Computed values

1. initially bare β-Si3N4(10-10), then modified (added HF: 0.8 per nm²), recoil ejection of H from the surface, hydrogen at a depth of 1.33 Å from the slab's highest atom, attached through 1 H–N bond, recoiling perpendicularly outward, 0 K, 1.32 nm² cell: r²SCAN molecular dynamics (remark: not checked against measurements) outward E<sub>kin</sub> of H after escape (estimate for 4.832 eV recoil) 0.07 eV, outward E<sub>kin</sub> of H after escape (estimate for 6.222 eV recoil) 1.69 eV